Simulation summary

## CaY2Te3 (space group P-3m1), (10-12) surface
r2SCAN+rVV10 results
surface energy: 0.53 J/m^2

## ZnSn(BO3)2 (space group R-3), (10-17) surface
r2SCAN+rVV10 results
surface energy: 1.17 J/m^2